Crystal	Method	Remark	Valence offset (film less substrate) [eV]	Conduction offset (film less substrate) [eV]
cubic BaO(100)/orthorhombic SrHfO3(010) heterojunction	r2SCAN+rVV10 with HSE06 band edges	-	0.50	-2.02
cubic GaP(110)/tetragonal CuAlS2(110) heterojunction	r2SCAN+rVV10 with HSE06 band edges	not checked against measurements	0.66	-0.27
I-42d AgAlSe2(101) on I-42d CdGeAs2(101), fit 2	r2SCAN+rVV10	this method missed its lab check	-1.26	0.39
trigonal GeO2(10-10)/cubic MgAl2O4(111) heterojunction	r2SCAN+rVV10 with HSE06 band edges	-	-0.67	-2.51
cubic InP(100)/cubic CuBr(100) heterojunction, lattice match 2	r2SCAN+rVV10 with HSE06 band edges	not checked against measurements	-0.27	-1.08
tetragonal AlInP2(100) [zincblende (110)]/tetragonal AlGaAs2(112) [zincblende (110)] heterojunction, lattice match 4	r2SCAN+rVV10 with dielectric-dependent hybrid r2SCAN band edges	not checked against measurements	-0.42	0.10
cubic CdSe(100)/tetragonal InGaAs2(001) [zincblende (100)] heterojunction, lattice match 4	r2SCAN+rVV10	not checked against measurements	-0.60	0.08
tetragonal BAsO4(100)/tetragonal InGaP2(112) [zincblende (110)] heterojunction	r2SCAN+rVV10 with HSE06 band edges	-	-5.02	-0.05